First-principles data

Calculations on Ca5(BO3)3F [#8] (structure from r2SCAN relaxation) with HISS yield a theoretical electronic band gap of 6.95 eV. Calculations on zincblende MgS (structure from r2SCAN relaxation) with r2SCANh yield a theoretical electronic band gap of 4.72 eV.